Simulation summary

When Mg in solid solution in cubic Al3Sc intermetallic (space group Pm-3m) (rich conditions defined by equilibrium with the elemental solids or by vacancy formation energies falling to zero, other intermetallic or compound phases disregarded) is calculated with PBEsol on r2SCAN geometries (remark: the same calculation in r2SCAN missed its lab check), the equilibrium activation energy for diffusion by the Al vacancy mechanism, relative to its most stable site (Al-rich limit) is 2.74 eV and the equilibrium activation energy Q for diffusion via Al vacancies in the Sc-rich limit, measured from its lowest-energy site is 1.98 eV.

When RhH(PF3)4(g) + 1/4 CH3CH2OH(g) → Rh(s) + 4 PF3(g) + 1/2 CH4(g) + 1/4 H2O(g) is calculated with ωB97M-V with measured sublimation enthalpies (remark: this method missed its lab check), the reaction enthalpy at 298 K is 1.07 eV.

When the initial uptake of ZrCl4 with no inhibitor on clean (100) face of TiN versus amorphous Si3N4 carrying 4.3 NH2 and 4.3 NH groups per square nanometer (precursor gas at 10 Pa) is calculated with transition-state theory on rev-vdW-DF2//r2SCAN+rVV10 (no better than guessing on published processes) (remark: this method missed its lab check on sticking probabilities; first steps on ideal surfaces, not a film's selectivity; one patch of a glass that a learned potential made; the slab has a lower form; this approach missed its lab check on selectivity; uptake on Si3N4 may be too high; uptake on TiN(100) may be too high), the log10 of the uptake rate on TiN(100) over that on Si3N4 at 150 °C is 0.0, the log10 of the uptake rate on TiN(100) over that on Si3N4 at 250 °C is 0.0 and the log10 of the uptake rate on TiN(100) over that on Si3N4 at 350 °C is 0.1.

We ran ωB97X-D3(BJ) on gaseous TaF(NH2)⁺ (triplet, cation of: amidofluorotantalum) (remark: a ground state's spin is unsure) and found that its zero point energy (ZPE) is 0.729 eV, its lowest harmonic frequency is 122 cm^-1 and its harmonic wavenumber of the highest-frequency mode is 3580 cm^-1.

When the 9 non-hydroxyl O atoms (those within 4 Å of the defect) at interstitial H (charge -1; as a hydroxyl; nearest metals Zn at 2.4 Å, Zn at 2.5 Å, Ga at 2.5 Å, Zn at 2.9 Å and Zn at 3.1 Å) in amorphous InGaZnO4 (cooled at 270 K/ps) is calculated with r²SCAN (remark: not checked against measurements; a learned potential made the glass; metals trap two of the electrons, and in HSE06 such forms are almost never as stable as charge +1; without the cell's charged background, about 0.2 eV higher per unit of positive charge), the initial-state contribution to the mean oxygen 1s binding-energy shift from the same atoms in the absence of the defect is 0.14 eV.

We ran LAK + Landauer transport on the symmetric tilt boundary on the (33-64) plane of hcp ruthenium, rotation axis [1-100] (remark: the same calculation in r2SCAN missed its lab check; a lower structure may exist; may depend on the cell's size) and found that its resistance–area product (RA) is 0.609 fΩ m², its average probability of electron reflection is 49.6 % and its Landauer conductance per unit area is 0.8146 ×10¹⁵ S/m².

We ran ωB97M-V/SMD//B3LYP-D4 with no outer waters on the aqueous conversion of [Zn(C8H4O4)(H2O)5] (octahedral, singlet, ligand bound by 1 carboxyl O) to [Zn(C8H4O4)(H2O)3] (trigonal bipyramidal, singlet, ligand bound by 2 carboxyl O) (balanced by liquid water; ligand, in any protonation state: phthalate) (remark: not checked against measurements) and found that its ΔG°(25 °C) is 2.0 kJ mol⁻¹.

When the elementary step MoOBr* + * → MoO* + Br* on Mo(111) is calculated with harmonic transition-state theory on RPBE//rev-vdW-DF2, the log10 of the forward rate constant in s⁻¹ at 200 °C is 8.6, the log10 of the forward rate constant in s⁻¹ at 300 °C is 9.4, the log10 of the forward rate constant in s⁻¹ at 400 °C is 9.9 and the log10 of the site-normalized backward rate constant in s⁻¹ at unit coverages, 300 °C is 7.6.

When wurtzite ZnO with 2.08% uncompensated vacancies on the oxygen sublattice (no applied stress, Zn48O47 supercell, polarization reversed uniformly by way of the layered hexagonal phase) is calculated with GGA-PBEsol (remark: not checked against measurements), the polarization switching barrier is 122.7 meV per formula unit, the energy difference between the reversed and initial states at fixed dopant positions is 0.0 meV per formula unit and the P_sp (half the switching charge along c) is 86.3 μC/cm².

We ran r2SCAN-D4//PBE0-D3(BJ) on the gas-phase reaction Ta(N(CH3)2)5 → Ta(CH3NCH2)(N(CH3)2)3 + HN(CH3)2 (remark: the same calculation in ωB97M-V missed its lab check on main-group barriers) and found that its activation enthalpy at 298 K (one step) is 130.7 kJ mol⁻¹.

We ran PBEsol + Boltzmann transport with a constant relaxation time on Ni3Sn (space group Pmmn) (r2SCAN structure, axes a < c < b) (remark: the same calculation in r2SCAN missed its lab check on Hall coefficients for a constant mean free path; the mean Hall coefficient's sign depends on the scattering that is assumed) and found that its ordinary Hall coefficient for B ∥ a and ω_cτ ≪ 1 at 295 K (R_H < 0 for electrons) is 0.171 ×10⁻¹⁰ m³/C, its weak-field ordinary Hall coefficient at 295 K with the magnetic field along the b axis is -0.277 ×10⁻¹⁰ m³/C, its low-field ordinary Hall coefficient R_H at 295 K for B ∥ c is 0.447 ×10⁻¹⁰ m³/C and its direction-averaged ordinary low-field Hall coefficient R_H at 295 K (negative for electrons) is 0.114 ×10⁻¹⁰ m³/C.

When AlMe3 adsorbed on bare rutile GeO2(110) (molecular adsorption, coverage 0.93 nm⁻²) is calculated with r2SCAN+rVV10 (remark: the gap nearly closes, so it's sensitive to the cell and method; at best metastable, as a reacted form is lower in r2SCAN+rVV10), the length of the shortest adsorbate-to-surface Al-O bond is 1.99 Å and the largest Δr(Al–C) upon adsorption is 0.053 Å.

We ran r2SCAN-D4//PBE0-D3(BJ) on the gas-phase reaction Hf(iPr)(OMe)3 → HfH(OMe)3 + propene (remark: not checked against measurements) and found that its enthalpy of activation at 298 K (one step) is 135.7 kJ mol⁻¹.

We ran r2SCAN + one-dimensional multiphonon theory with HSE06 coupling on the H_i defect in zinc blende Si0.5Ge0.5 (alloy with ordered site occupancy, spin-only moment 1 μ_B at charge state 0, 0 μ_B at charge state -1) (remark: one charge is never the lowest (negative U); depends on the cell's size; from an extrapolated curve; near or past the s-wave limit, so it only shows fast capture; depends on where the coupling is taken; such values missed their lab check badly, and real capture can be far faster) and found that its direct MPE hole capture cross section at 300 K (initial charge -1) is 4.5e-13 cm².

We ran PBE0-D3(BJ)//ωB97X-D3(BJ) on the gas-phase dissociative ionization e⁻ + Ge(SMe)4 → Ge(SMe)3 + SMe⁺ + 2 e⁻ (remark: not checked against measurements) and found that its thermodynamic threshold energy at 0 K is 12.15 eV.

When XeF2/θ-TaN(0001), bare Ta termination (coverage 1.12 per nm², reacted: split into Xe (on Ta) and 2 × F (on Ta), 2 Xe-F bonds opened) is calculated with rev-vdW-DF2 (remark: the same calculation in r2SCAN+rVV10 missed its lab check; the surface is metastable, as it has a lower form), the energy of reactive adsorption from the gas phase, negative for exothermic adsorption is -8.41 eV.

When the gas-phase dissociative ionization e⁻ + InCl3(NH3) → InCl3 + NH3⁺ + 2 e⁻ is calculated with PBE0-D3(BJ)//ωB97X-D3(BJ) (remark: not checked against measurements), the thermodynamic threshold energy at 0 K is 11.24 eV.

We ran binary-encounter-Bethe (BEB) theory on Hartree-Fock orbitals with an ωB97M-V threshold on gaseous In(SiH3) (name: (silyl)indium) (remark: not checked against measurements) and found that its Maxwellian electron-impact ionization rate coefficient at T_e = 2 eV is 1.1e-15 m³/s, its Maxwellian electron-impact ionization rate coefficient at T_e = 3 eV is 5.5e-15 m³/s, its Maxwellian electron-impact ionization rate coefficient at T_e = 5 eV is 2.4e-14 m³/s and its Maxwellian electron-impact ionization rate coefficient at T_e = 10 eV is 9.2e-14 m³/s.

When the reaction RuCl2(CO)* → RuCl2* + CO* on Ru/Si-terminated CsCl-type RuSi(110) is calculated with RPBE//rev-vdW-DF2 (remark: this method puts whole depositions too far uphill), the reaction energy with each species adsorbed separately is -0.16 eV.

We ran HSE06-D3//r2SCAN+rVV10 on W(CO)6/a-SiO2 (dried surface, strained exposed Si, 1.4 free OH nm⁻²) (molecular adsorption, coverage 0.69 nm⁻²) (remark: the same calculation in r2SCAN+rVV10 missed its lab check; one small patch, and a learned potential made the glass; the surface is metastable, as it has a lower form) and found that its E_ads (negative for stable adsorption) is -0.80 eV.

When one added water molecule (whole or as two hydroxyls) in amorphous In-Ga oxide (In:Ga = 3:1) (at a site beside a void where it rests at charge 0 as two hydroxyls, with O bonded to Ga at 1.85 Å, In at 2.14 Å, and O bonded to In at 2.13 Å, In at 2.63 Å) is calculated with r²SCAN (remark: a learned potential made the glass; not checked against measurements, and a related check on crystals missed; one site in one model), the ΔE(molecule → 2 OH) is -0.09 eV.

We ran LAK on orthorhombic zirconium palladium silicide (ZrPdSi) (space group Pnma) (after r2SCAN structural relaxation, unit cell with b < a < c) (remark: its Fermi surface is small, so slight doping could change this greatly) and found that its ⟨v_F⟩ is 3.56 ×10⁵ m/s.

We ran ωB97M-V/C-PCM//B3LYP-D4 on Si-Si bond cleavage in Si(SiH3)(OH)F-SiH3 (a cluster model of silicon) by F⁻ in aqueous solution (3 additional explicit H₂O, etchant at 1 mol L⁻¹, alternative pathway (associative) rather than the lowest found) (remark: this method missed its lab check) and found that its Gibbs free energy of activation ΔG‡ at 25 °C for the greatest climb from the reactants or any previously reached minimum is 40.5 kJ mol⁻¹.

When a Zn atom (bonded to 4 O; 3.39 Å from the defect) at interstitial H (charge -1; as a hydroxyl; nearest metals Zn at 2.5 Å, Zn at 2.5 Å, Zn at 2.6 Å, Zn at 2.6 Å and Zn at 3.1 Å) in a-GaZnO (Ga:Zn = 1:5) is calculated with r²SCAN (remark: such values missed their lab check; a learned potential made the glass; metals trap two of the electrons, and in HSE06 such forms are almost never as stable as charge +1; includes a lasting rearrangement of the glass), the ⁶⁷Zn quadrupole coupling C_Q (eQV_zz/h) is 19.6 MHz and the electric-field-gradient (EFG) asymmetry η is 0.75.